Simulation summary

crystal; system; theory; remark; result
cleavage of the In–O bond by aqueous H2PO4⁻ in the In(OH)2(H2O)-OIn(OH)2(H2O) cluster model of In2O3; 3 additional explicit water molecules, 1 M etchant, pathway in which the metal first binds the incoming group; LC-ωPBE-D3(BJ)/SMD//B3LYP-D4; "this method missed its lab check; includes the metal's uptake of water; the metal may hold too few waters; forms with a further bridge, which can be much lower, were left out"; "reactant-complex free energy at 25 °C, referenced to the free reactants -67.5 kJ/mol; activation free energy ΔG‡ from the isolated reactants to TS1 at 25 °C (H transfer with formation of the In-O bond) -50.1 kJ/mol; G(intermediate) − G(separated reactants) at 25 °C (bond intact, new non-aqua ligand on the metal) -97.7 kJ/mol; G(TS2) − G(separated reactants) for the In–O bond-breaking step at 25 °C -54.1 kJ/mol; G_rel of the product complex (25 °C, reference: infinitely separated reactants) -59.9 kJ/mol"
wet-etch step in which aqueous F⁻ together with NH4⁺ breaks the Si-N bond of Si(CH2SiH3)(OH)2-NHSiH3 (cluster model for SiCN); explicit solvation by 3 extra waters, 1 molar etchant in preassociated form, associative channel; LC-ωPBE-D3(BJ)/SMD//B3LYP-D4; this method missed its lab check; "reactant-complex free energy at 25 °C, referenced to the free reactants 22.7 kJ/mol; ΔG of TS1 for Si-F bond formation at 25 °C with respect to the separate reactants 55.5 kJ/mol; ΔG(INT1, adduct) at 25 °C relative to separated reactants 44.5 kJ/mol; relative Gibbs energy of TS2 (hydrogen transfer, 25 °C, separated reactants as zero) 53.8 kJ/mol; ΔG(IM2) relative to isolated reactants (adduct, T = 25 °C) 35.1 kJ/mol; ΔG(separated reactants → adduct IM3) at 25 °C 40.4 kJ/mol"
aqueous cleavage of the Si-P bond of SiH2(OH)-PH2 (a cluster model of phosphorus-doped silicon) by OH⁻ with N(CH3)4⁺; explicit solvation by 3 extra waters, 1 molar etchant in preassociated form, associative channel; ωB97M-V/C-PCM//B3LYP-D4; this method missed its lab check; "reactant-complex free energy at 25 °C, referenced to the free reactants -27.2 kJ/mol; activation free energy ΔG‡ from the isolated reactants to TS1 at 25 °C (H transfer with formation of the Si-O bond) 24.2 kJ/mol; ΔG(INT1, adduct) at 25 °C relative to separated reactants -17.5 kJ/mol; relative Gibbs energy ΔG of INT2 (bond cleaved, incoming group bound to the central atom, 25 °C, separated reactants as zero) -42.4 kJ/mol; G_rel of the 3rd TS (H transfer, T = 25 °C, zero at separated reactants) -35.4 kJ/mol; G_rel of the product complex (25 °C, reference: infinitely separated reactants) -92.4 kJ/mol"
the aqueous cleavage of the Si-N bond of Si(OH)3-NH2 (a cluster model of silicon nitride) by HF; 2 further explicit waters, etchant at 1 mol/L, associative path; ωB97M-V/C-PCM//B3LYP-D4; this method missed its lab check; "reactant-complex free energy at 25 °C, referenced to the free reactants 5.9 kJ/mol; ΔG of TS1 for Si-F bond formation at 25 °C with respect to the separate reactants 21.9 kJ/mol; ΔG of the adduct intermediate with respect to the separate reactants at 25 °C -43.3 kJ/mol; G(TS2) − G(separated reactants) for the Si–N bond-breaking step at 25 °C -20.2 kJ/mol; G_rel of the product complex (25 °C, reference: infinitely separated reactants) -49.0 kJ/mol"
aqueous cleavage of the Si-C bond of SiF3-CH=CH2 (a cluster model of a low-k film, as made or after a plasma) by F⁻; microsolvated by 3 extra waters, 1 mol/L etchant, associative route; ωB97M-V/C-PCM//B3LYP-D4; this method missed its lab check; "reactant-complex free energy at 25 °C, referenced to the free reactants 40.8 kJ/mol; ΔG(INT1, adduct) at 25 °C relative to separated reactants -19.5 kJ/mol; Gibbs energy of the Si–O bond-forming transition state (TS2) at 25 °C measured from the reactants at infinite separation 1.2 kJ/mol; ΔG(IM2) relative to isolated reactants (adduct, T = 25 °C) -2.3 kJ/mol; ΔG of TS3 relative to separated reactants (Si–C bond breaking, H transfer, 25 °C) 91.7 kJ/mol; G_rel of the product complex (25 °C, reference: infinitely separated reactants) -116.6 kJ/mol"
Al–P bond cleavage in AlCl2(H2O)-PH2 (a cluster model of AlP) by HF in aqueous solution; 3 additional explicit water molecules, 1 M etchant, pathway in which the metal first binds the incoming group; PBE0-D3(BJ)/SMD//B3LYP-D4; "this method missed its lab check; includes the metal's uptake of water; the metal may hold too few waters"; "reactant-complex free energy at 25 °C, referenced to the free reactants -4.7 kJ/mol; G(TS1) − G(separated reactants), 3 H transfers, 25 °C 9.0 kJ/mol; ΔG_INT1 vs. separate reactants (bond unbroken, no new ligand other than H2O on the metal, 25 °C) -62.3 kJ/mol; G_rel of the second TS (H transfer and Al–F bond formation, 25 °C, zero at the isolated reactants) -7.0 kJ/mol; second-intermediate free energy referenced to the free reactants (bond not yet broken, entering group other than water bonded to the metal, 25 °C) -83.9 kJ/mol; G_rel of the product complex (25 °C, reference: infinitely separated reactants) -110.3 kJ/mol"
the aqueous cleavage of the Si-Si bond of SiHF2-SiH3 (a cluster model of silicon) by acid hydrolysis with H3O⁺; 3 further explicit waters, etchant at 1 mol/L, associative path; ωB97M-V/SMD//B3LYP-D4; "this method missed its lab check; probably too high, as the hydronium must stay beside the bond"; "reactant-complex free energy at 25 °C, referenced to the free reactants 34.7 kJ/mol; activation free energy ΔG‡ from the isolated reactants to TS1 at 25 °C (H transfer with formation of the Si-O bond) 109.3 kJ/mol; ΔG of the adduct intermediate with respect to the separate reactants at 25 °C 72.5 kJ/mol; free-energy change at 25 °C on going from the separated reactants to the second transition state (in which Si–Si breaks and H is transferred) 150.7 kJ/mol; G_rel of the product complex (25 °C, reference: infinitely separated reactants) -74.6 kJ/mol"
Ge(GeH3)3-H + H2O2 + HF in water, oxidation at the Ge-H bond (cluster model of germanium); 1 mol dm⁻³ preassociated etchant, 3 further water molecules treated explicitly, oxidation in one elementary step; ωB97M-V/SMD//B3LYP-D4; this method missed its lab check; "reactant-complex free energy at 25 °C, referenced to the free reactants 22.5 kJ/mol; G_rel of the product complex (25 °C, reference: infinitely separated reactants) -338.2 kJ/mol"
combined attack of H3PO4(aq) and H3O⁺(aq) that cleaves the Si–N bond in silicon nitride modeled as the cluster Si(NH2)3-N(SiH3)2; explicit solvation by 3 extra waters, 1 molar etchant in preassociated form, associative channel; ωB97M-V/SMD//B3LYP-D4; this method missed its lab check; "reactant-complex free energy at 25 °C, referenced to the free reactants -23.6 kJ/mol; ΔG of TS1 for Si-O bond formation at 25 °C with respect to the separate reactants -10.0 kJ/mol; ΔG(IM2) relative to isolated reactants (adduct, T = 25 °C) -67.8 kJ/mol; relative Gibbs energy of the third transition state (Si-O bond formation, 25 °C, separated reactants = 0) -61.9 kJ/mol"
acidic hydrolysis of the Si-Si bond of Si(SiH3)3-SiH3 (Si cluster model) by H3O⁺(aq); dissociative mechanism, 3 additional explicit waters, etchant concentration 1 mol/L; ωB97M-V/C-PCM//B3LYP-D4; "this method missed its lab check; probably too high, as the hydronium must stay beside the bond"; "reactant-complex free energy at 25 °C, referenced to the free reactants 46.7 kJ/mol; Gibbs energy of the first transition state relative to the separated reactants (Si-Si breaks and 2 H transfers, 25 °C) 207.9 kJ/mol; ΔG(separated reactants → intermediate) for bond cleavage without replacement at 25 °C 159.5 kJ/mol; G_rel of the second TS (H transfer and Si–O bond formation, 25 °C, zero at the isolated reactants) 173.2 kJ/mol; G_rel of the product complex (25 °C, reference: infinitely separated reactants) 12.1 kJ/mol"
the aqueous cleavage of the Si-N bond of SiH(OH)2-NHSiH3 (a cluster model of silicon nitride) by water (helped by NH3); 3 further explicit waters, etchant at 1 mol/L, associative path; r2SCAN-D4/SMD//B3LYP-D4; this method missed its lab check; "reactant-complex free energy at 25 °C, referenced to the free reactants 9.0 kJ/mol; activation free energy ΔG‡ from the isolated reactants to TS1 at 25 °C (H transfer with formation of the Si-O bond) 40.7 kJ/mol; ΔG(INT1, adduct) at 25 °C relative to separated reactants 36.4 kJ/mol; relative Gibbs energy of TS2 (hydrogen transfer, 25 °C, separated reactants as zero) 42.9 kJ/mol; ΔG(IM2) relative to isolated reactants (adduct, T = 25 °C) 19.9 kJ/mol; G_rel of the product complex (25 °C, reference: infinitely separated reactants) -25.0 kJ/mol"
the aqueous oxidation of the Si-H bond of SiH(SiH3)(OH)-H (a cluster model of silicon) by peracetic acid; 3 further explicit waters, etchant at 1 mol/L, multistep oxidation; r2SCAN-D4/SMD//B3LYP-D4; this method missed its lab check; "reactant-complex free energy at 25 °C, referenced to the free reactants 13.5 kJ/mol; ΔG(INT1, adduct) at 25 °C relative to separated reactants 58.0 kJ/mol; ΔG(separated reactants → TS2) at 25 °C with 2 H transfers in TS2 62.7 kJ/mol; ΔG(IM2) relative to isolated reactants (adduct, T = 25 °C) 29.0 kJ/mol; Gibbs energy of the third transition state relative to the separated reactants (H-O forms, Si-H breaks, O-O breaks and 3 H transfers, 25 °C) 50.6 kJ/mol; G_rel of the product complex (25 °C, reference: infinitely separated reactants) -423.1 kJ/mol"
the aqueous cleavage of the Si-H bond of SiH2(NH2)-H (a cluster model of hydrogen-rich nitride or polysilazane) by F⁻; 3 further explicit waters, etchant at 1 mol/L, associative path; DLPNO-CCSD(T)/CBS//B3LYP-D4 plus ωB97M-V/SMD solvation; this method missed its lab check; "reactant-complex free energy at 25 °C, referenced to the free reactants 31.5 kJ/mol; ΔG of TS1 for Si-F bond formation at 25 °C with respect to the separate reactants 49.8 kJ/mol; ΔG(INT1, adduct) at 25 °C relative to separated reactants 39.4 kJ/mol; relative Gibbs energy of TS2 (hydrogen transfer, 25 °C, separated reactants as zero) 55.7 kJ/mol; ΔG(IM2) relative to isolated reactants (adduct, T = 25 °C) 33.6 kJ/mol; relative Gibbs energy of the third transition state (Si-O bond formation, 25 °C, separated reactants = 0) 72.3 kJ/mol"
the aqueous oxidation of the Si-Si bond of SiH2-SiH2 in the ring SiH2(SiH2)4 (a cluster model of amorphous silicon) by H2O2; 3 further explicit waters, etchant at 1 mol/L, multistep oxidation; PBE0-D3(BJ)/SMD//B3LYP-D4; this method missed its lab check; "reactant-complex free energy at 25 °C, referenced to the free reactants 32.2 kJ/mol; ΔG of the adduct intermediate with respect to the separate reactants at 25 °C 94.1 kJ/mol; ΔG‡ of TS2 for Si–O formation with Si–Si cleavage, O–O cleavage and H transfer at 25 °C, measured from the separated reactants 117.3 kJ/mol; G_rel of the product complex (25 °C, reference: infinitely separated reactants) -442.4 kJ/mol"
aqueous cleavage of the Si-O bond of Si(OH)3-OAs(OH)2 (a cluster model of arsenic-doped oxide) by HF with HCl; explicit solvation by 3 extra waters, 1 molar etchant in preassociated form, associative channel; r2SCAN-D4/SMD//B3LYP-D4; this method missed its lab check; "reactant-complex free energy at 25 °C, referenced to the free reactants 4.9 kJ/mol; activation free energy ΔG‡ from the isolated reactants to TS1 at 25 °C (H transfer with formation of the Si-F bond) 41.0 kJ/mol; ΔG(INT1, adduct) at 25 °C relative to separated reactants 15.4 kJ/mol; ΔG(IM2) relative to isolated reactants (adduct, T = 25 °C) 34.2 kJ/mol; ΔG(separated reactants → adduct IM3) at 25 °C 13.4 kJ/mol; Gibbs free energy change at 25 °C on going from the separated reactants to transition state 4 (breaking of the Si-O bond) 26.0 kJ/mol"
aqueous-phase reaction of H2O with SiH(SiH3)2-SiH3 (Si cluster model) that breaks the Si-Si bond; direct pathway with no adduct intermediate, in pure water, 4 extra water molecules treated explicitly; r2SCAN-D4/SMD//B3LYP-D4; this method missed its lab check; "reactant-complex free energy at 25 °C, referenced to the free reactants 24.9 kJ/mol; TS Gibbs energy relative to the separated reactants at 25 °C (Si-O formation, Si-Si rupture, H transfer) 140.7 kJ/mol; G_rel of the product complex (25 °C, reference: infinitely separated reactants) -23.0 kJ/mol"